Compound; Space group; Theory; Result
AgBi2NbO6; P21/c; r2SCAN; "electrons per atom (filled shells, Nb 4d) 2.5; band centre from the valence band top (filled shells, Nb 4d) -4.28 eV; electrons per atom (filled shells, O 2p) 5.0; band centre from the valence band top (filled shells, O 2p) -3.00 eV"
La6C2O3N; C2/m; r2SCAN; "electrons per atom (filled shells, La 5d) 1.6; band centre from the Fermi level (filled shells, La 5d) -2.45 eV; electrons per atom (filled shells, La 4f) 0.2; band centre from the Fermi level (filled shells, La 4f) -2.26 eV; electrons per atom (filled shells, C 2p) 3.1; band centre from the Fermi level (filled shells, C 2p) -1.15 eV"
Ni8Ir2Ge; C2/m; r2SCAN; "electrons per atom (filled shells, Ge 4p) 3.2; band centre from the Fermi level (filled shells, Ge 4p) -4.92 eV"
Th2CoSi2; C2/m; r2SCAN; "electrons per atom (filled shells, Si 3p) 2.8; band centre from the Fermi level (filled shells, Si 3p) -2.71 eV"
Ba2ScAs2; Ibam; r2SCAN+rVV10; "electrons per atom (filled shells, Ba 5p) 6.0; band centre from the Fermi level (filled shells, Ba 5p) -14.65 eV; electrons per atom (filled shells, Sc 3d) 2.0; electrons per atom (filled shells, As 4s) 1.7; band centre from the Fermi level (filled shells, As 4s) -10.85 eV; electrons per atom (filled shells, As 4p) 4.6"
Cs2BaNb2O7; C2/m; r2SCAN; "electrons per atom (filled shells, O 2p) 5.0; band centre from the valence band top (filled shells, O 2p) -1.96 eV"
SnTe2; P-3m1; r2SCAN+rVV10; "electrons per atom (filled shells, Sn 5s) 1.4; band centre from the Fermi level (filled shells, Sn 5s) -7.56 eV; electrons per atom (filled shells, Sn 5p) 2.3; electrons per atom (filled shells, Te 5s) 1.8; band centre from the Fermi level (filled shells, Te 5s) -10.75 eV; electrons per atom (filled shells, Te 5p) 4.2"
CaCuCrS3; P21/m; r2SCAN; "electrons per atom (filled shells, Cu 3d) 9.7; band centre from the valence band top (filled shells, Cu 3d) -2.56 eV; electrons per atom (filled shells, Cr 3d) 4.7; band centre from the valence band top (filled shells, Cr 3d) -3.04 eV; electrons per atom (filled shells, S 3p) 5.0; band centre from the valence band top (filled shells, S 3p) -3.88 eV"